| Crystal | System | Functional | Remark | Zr 3d5/2 core-level binding energy (CLBE, from the surface's pre-adsorption vacuum level, aligned to one measured peak) [eV] |
|---|---|---|---|---|
| bare monoclinic ZrO2(-111) | surface Zr atom (bonded to 6 O, and to Cl of the adsorbate; 1.3 Å below the adsorbate-free surface's top heavy atom; one of 2 alike) beside reacted Cl2 (split into Cl (on O) and Cl (on Zr)), coverage 0.75 per nm² | PBEsol ΔSCF on r²SCAN+rVV10 geometries | its lab check passed, but had no case like this; its calibration, in a metal, may not carry over; other products may be lower; less sure for a transition metal in a compound | 186.50 |